Simulation summary

SnPtSSe3 (Pm), atomically thin sheet, thickness of 2 layers; PBE+D3(BJ); calculated Eg^dir 1.037 eV